Simulation summary

Within PBEsol on HSE06 geometries, a nearest-neighbor As_N–V_Ga pair in wurtzite GaN (charge -2, spin 1/2, about Cs symmetry, nucleus: Ga with 4 N at 1.87 to 1.98 Å, 3.09 Å from the atom with the most spin, mean of 3 alike) (remark: the isotropic part lacks core polarization) is found to have an isotropic hf interaction constant a of ⁶⁹Ga of -17.1 MHz and a dipolar hyperfine coupling T(⁶⁹Ga) (A∥ = A_iso + 2T) of 0.63 MHz.